Calculated properties

Formula & Space group & System & Method & Remark & Result \\
\hline
3C-CSi & - & Zn_Si, 3C polytype, charge +1, spin 3/2, about Td symmetry, nucleus: C with 4 Si at 1.89 Å, 2.95 Å from the atom with the most spin, mean of 12 alike & r2SCAN on HSE06 geometries & in a test radical the isotropic part was over 25% off the all-electron value & isotropic ¹³C hyperfine coupling constant 4.20 MHz; b(¹³C) (where A∥ = a + 2b) 1.99 MHz \\
aqueous cleavage of the Si-As bond of SiH2(OH)-AsH2 (a cluster model of arsenic-doped silicon) by F⁻ with NH4⁺ & - & 3 extra explicit H2O, [preassociated etchant] = 1 M, associative mechanism & B3LYP-D4/C-PCM & this method missed its lab check & rise in G at 25 °C evaluated between the same two points as the ωB97M-V barrier 48.6 kJ/mol \\
homogeneous gas reaction in which MoO2Cl2 and Ga(CH3)3 swap ligands to yield MoO2(CH3)Cl and Ga(CH3)2Cl & - & - & transition-state theory with Eckart tunneling on r2SCAN-D4//ωB97X-D3(BJ) & not checked against measurements; overstated, as the saddle lies below the reactants & log10(k_∞/cm³ molecule⁻¹ s⁻¹) at 100 °C -14.5; log10(k_∞/cm³ molecule⁻¹ s⁻¹) at 200 °C -14.6; log10(k_∞/cm³ molecule⁻¹ s⁻¹) at 300 °C -14.7; log10(k_∞/cm³ molecule⁻¹ s⁻¹) at 400 °C -14.7 \\
Pnma NiSi(010) ∥ bilayer graphene coincidence interface with C on an Si site & - & a single solute atom per 1.13 nm², 4:21 in-plane cell ratio, misoriented by 12.6°, graphene strained 2.4%/1% & r2SCAN+rVV10 & the same calculation in r2SCAN missed its lab check; an idealized interface, with no sites tried inside the graphene; a lower, rearranged form isn't counted & Rice-Wang embrittlement energy per solute atom, signed negative for embrittlers and positive for cohesion enhancers, solute ending up on the NiSi fracture surface -0.04 eV; change in interfacial work of separation ΔW_sep per area, solute on the NiSi side after fracture -0.01 J m-2 \\
gaseous SeH(NMe2) & - & name: (dimethylamido)hydridoselenium & binary-encounter-Bethe (BEB) theory on G0W0 levels//ωB97X-D3(BJ) & this method missed its lab check & maximum total electron-impact ionization cross section 13.3 Å² \\
a 6-atom Pd cluster on bare cubic TaN(100), distorted & - & lowest form found, unreacted with the surface & RPBE & the same calculation in r2SCAN+rVV10 missed its lab check; rests on an intact structure that is metastable against reacting with the surface; this method wrongly makes the bulk metal magnetic; a soft, vacancy-free slab, unlike the real crystal & excess energy per atom relative to the bulk metal 0.15 eV \\
periclase (MgO) & - & B_Mg-V_Mg complex, charge -1, Cs symmetry, local vibrational mode: the highest of 4 & r2SCAN & its lab check passed, but had no case like this & wave number within the harmonic approximation 1251 1/cm; harmonic vibrational frequency with the defect's ¹¹B replaced by ¹⁰B 1297 1/cm \\
dication [In(C3H4N2)2(OH)(H2O)3]²⁺ in water & - & octahedral, singlet, ligand bound by 2 ring N, protonated at ring N ×2; ligand, in any protonation state: imidazole & B3LYP-D4/C-PCM with no outer waters & - & shortest bond length from In to the ligand's ring N 2.194 Å; longest bond length from In to the ligand's ring N 2.216 Å; d(In–OH) 2.065 Å; shortest In–O(aqua) bond length 2.303 Å; largest In–O_w bond distance 2.316 Å \\
Sb2Te3 & R-3m & tetradymite structure, in tension along [10-10], other stresses relaxed & r2SCAN+rVV10 & past the first instability in r2SCAN+rVV10 & gap between the layers (at 7.5% tensile strain) 2.789 Å; gap between the layers (at 10% tensile strain) 2.700 Å; gap between the layers (at 11.2% tensile strain) 2.662 Å; gap between the layers (at 12.5% tensile strain) 2.618 Å; gap between the layers (at 15% tensile strain) 2.544 Å; gap between the layers (at 17.5% tensile strain) 2.473 Å \\
dissociation of Ir(acac)3* into Ir(acac)2* and acac* on Ir(211) with 2.2 preadsorbed B atoms per nm² & - & 1.82 nm² cell, acac: acetylacetonate & r2SCAN+rVV10//rev-vdW-DF2 & the same calculation in rev-vdW-DF2 missed its lab check on clean surfaces' barriers; DFT didn't follow the whole path & barrier height from the adsorbed reactant to the transition state 0.77 eV; TS energy vs. gas-phase reactant -2.95 eV \\
the reaction SiF2I2* → SiFI2* + F* on Co/Si-terminated CoSi2(110) & - & - & RPBE//rev-vdW-DF2 & the path may rise further; only an estimate, as no saddle converged & TS energy vs. gas-phase reactant 0.24 eV \\
amorphous gallium-zinc oxide (1:1 Ga:Zn) & - & H atom (of a hydroxyl; nearest O at 0.983 and 2.01 Å; its O has Zn at 2.04 Å (which has 4 O), Zn at 2.08 Å (4 O), Zn at 2.15 Å (4 O)) at interstitial H (charge +1; as a hydroxyl; nearest metals Zn at 2.4 Å, Zn at 2.5 Å, Zn at 2.5 Å, Ga at 3.0 Å and Zn at 3.0 Å) & LAK on r2SCAN geometries & such values missed their lab check, which had only other elements; a learned potential made the glass & ²H quadrupole coupling constant C_Q 0.246 MHz; asymmetry parameter of the nuclear quadrupole interaction 0.02 \\
corundum (Al2O3) & - & N_O-Si_Al complex, most stable configuration of each charge state & DD-r2SCAN & not checked against measurements & relaxation volume of the defect with charge +1, electron chemical potential at the VBM -0.3 Å3; relaxation volume in charge state +1 with the Fermi level at the conduction band minimum 7.7 Å3 \\
non-crystalline In–Ga–Zn oxide with [In]:[Ga]:[Zn] = 1:1:2 & - & Zn atom (bonded to 4 O; 3.78 Å from the defect) at an O vacancy with one H 3.1 Å away (charge -1; as H on metal; the missing O was bonded to 1 In, 1 Ga and 2 Zn; the metals nearest to the vacant site are In at 1.7 Å, In at 2.1 Å, Zn at 2.2 Å, Ga at 2.7 Å and Zn at 3.2 Å) & LAK on r2SCAN geometries & such values missed their lab check; a learned potential made the glass; metals trap two of the electrons, and in HSE06 such forms are almost never as stable as charge +1; includes a lasting rearrangement of the glass & ⁶⁷Zn quadrupolar coupling constant C_Q -24.5 MHz \\
CuAu-ordered AlAs2Ga & P-4m2, No. 115 & Sr_Ga, atomically ordered alloy, growth limit most favourable to defect formation, strontium and gallium chemical potentials of -2.57 and -0.8 eV, respectively, measured from the elements & r2SCAN with HSE06 band edges & not converged with the cell's size; not checked against measurements & E_f(q = 0, E_F = E_VBM) 2.90 eV; E_f(q = -1, E_F = E_VBM) 3.43 eV; defect formation energy E^f for a mid-gap Fermi level 2.50 eV \\
monoclinic HfO2 & - & Ba_Hf-Zr_Hf complex, charge -1, spin 1/2, about C1 symmetry, nucleus: Ba with 8 O at 2.38 to 3.28 Å, part of the defect, 4.43 Å from the atom with the most spin & PBEsol on HSE06 geometries & this charge is never the stable one & ¹³⁷Ba quadrupole coupling constant C_Q -117 MHz; ∫(ρ↑ − ρ↓) dV over the atom's Voronoi cell 0.028 electrons \\
diamond cubic Si & Fd-3m, No. 227 & As_Si-F_i complex, spin-polarized, total moment 0 μB at charge state +2 and 1 μB at charge state +1 & r2SCAN & one charge is never the lowest (negative U); the pair isn't bound at some charges & ΔQ (+2/+1) 1.50 amu^½ Å; maximum atomic displacement between charge states +2 and +1 0.18 Å \\
Cl-doped amorphous In-Zn-O (one Cl_O, In:Zn = 2:1) & - & at an O site with original In–O bond lengths of 2.05, 2.10, 2.20 and 2.34 Å & HSE06 & a learned potential made the glass; not checked against measurements; one site in one model & Fermi level, counted upwards from the conduction band minimum, at which the ion takes two electrons and parts into a neutral O vacancy and a distant ion (charge +1) 0.75 eV \\
Co & P63/mmc, No. 194 & sheared along [2-1-10] on (0001), cell otherwise free to relax & r2SCAN & - & true shear stress τ at γ = 1.4% 1.29 GPa; true shear stress τ at γ = 3.5% 2.99 GPa; true shear stress τ at γ = 7% 5.07 GPa; true shear stress τ at γ = 8.8% 5.82 GPa; true shear stress τ at γ = 10.5% 6.20 GPa \\
heavily magnesium-doped SiGe (F-43m, 1.5×10²¹ dopant atoms/cm³ on 6.25% of the germanium sites) & - & neutral dopants arranged periodically in an ordered alloy, fixed undoped r2SCAN cell, without spin-orbit interaction & TASK on r2SCAN geometries & not checked against measurements & doping-induced shift of the lowest sublevel of the split valence band edge -0.828 eV; spectral weight w of the lowest-lying state split from the VB edge 22 %; change in energy with doping of the next-to-lowest level arising from valence band edge splitting 0.477 eV; VBM spectral weight (second split component from the bottom) 75 % \\
clean Ru(0001) single-crystal surface & - & ordered monolayer of the phosphonic acid C18H39O3P (R-PO(OH)2 → RPO3* + H2, R = octadecyl), Γ = 4.54 molecules nm⁻², 2/cell & r2SCAN+rVV10 on rev-vdW-DF2 geometries & this kind of calculation missed its lab check; such changes were mostly too negative & overlayer-induced change in work function ΔW -1.08 eV \\
amorphous indium-gallium oxide (1:2 In:Ga) & - & O atom (bonded to 2 In and 1 Ga; 3.88 Å from the defect) at interstitial H (charge -1; as H on metal; nearest metals In at 1.8 Å, Ga at 1.9 Å, Ga at 2.6 Å, In at 2.7 Å and Ga at 3.2 Å) & HSE06 on r2SCAN geometries & such values missed their lab check; a learned potential made the glass; usually not the lowest form at this charge & ¹⁷O quadrupole coupling C_Q (eQV_zz/h) 6.45 MHz \\
zinc blende GaN with Zn on 12.5% of the cation sites and Ge on 12.5% of the cation sites & - & stress-free, one quasi-random Ga36Zn6Ge6N48 cell & LDA & not checked against measurements & relative energy (wurtzite phase = 0) -23.2 meV per formula unit \\
O4SiZr & I41/amd, No. 141 & V_O-H_i complex, charge -3, atom: Zr with 1 H at 1.89 Å, 6 O at 2.22 to 2.75 Å, 1 Si at 2.58 Å and 1 Zr at 3.07 Å, 1.5 Å from the defect & HSE06 ΔSCF on r2SCAN geometries & such values missed their lab check, which had only other elements & Zr 3d core-level shift relative to the perfect crystal -4.86 eV \\